Computed values

## intermetallic SrIr (space group Pnma, no. 62), spin-restricted
DFT (r2SCAN) results
formation energy: -0.33 eV per atom

## cesium thallium copper fluoride Cs2TlCuF6 (space group Cmmm, no. 65)
r2SCAN+rVV10 results
volume: 17.8 Å³ per atom

## lithium tin chloride Li2SnCl6 (space group P-31c, no. 163)
DFT (r2SCAN) results
magnetic moment: 0.00 μB per atom

## BiInSe2S (space group Pnma, no. 62)
r2SCAN+rVV10 results
magnetic moment: 0.00 μB per atom

## La3MnON4 (space group I4/mcm)
DFT-PBE results
density: 6.86 g/cm³
cohesive energy: 6.03 eV/atom
states at Fermi level: 0.11 per eV per atom

## potassium magnesium beryllium nitride KMgBe3N3 (space group P-31m, no. 162)
r2SCAN+rVV10 results
shear modulus: 69 GPa
Young's modulus: 171 GPa

## thallium mercury telluride Tl4HgTe3 (space group I4/mcm, no. 140)
DFT (r2SCAN) results
magnetic moment: 0.00 μB per atom

## TlCuFe2O4 (space group C2/m)
DFT (r2SCAN) results
magnetic moment: 0.00 μB per atom

## AcBr3 (space group R-3)
r2SCAN+D4 results
density: 4.47 g/cm³
energy above competing phases: 171 meV/atom
expt.: AcBr3 (P63/m): density 5.85 g/cm³ (298 K)

## intermetallic TiMo (space group Cmmm, no. 65)
DFT (r2SCAN) results
formation energy: -0.08 eV per atom

## LiMn2NS (space group P4/mmm, no. 123)
DFT (r2SCAN) results
magnetic moment: 0.00 μB per atom

## silver palladium fluoride Ag2PdF6 (space group P-3m1, no. 164)
r2SCAN+rVV10 results
volume: 12.2 Å³ per atom

## zavaritskite (bismuthyl fluoride)
DD-r2SCANH with spin-orbit coupling results
excess of the least direct gap over the band gap by DD-r2SCANH: 0.00 eV

## VF3 (space group P6/mmm)
DFT (r2SCAN) results
magnetisation: 0.38 T

## Na4ReN3 (space group Cc)
DFT (r2SCAN) results
shear modulus: 19 GPa
Young's modulus: 50 GPa

## cesium manganese palladium fluoride Cs2MnPdF6 (space group Fm-3m, no. 225)
r2SCAN+rVV10 results
largest atomic moment: 3.96 μB
magnetisation: 0.22 T
lead of parallel spins over the best other order: 70 meV per magnetic atom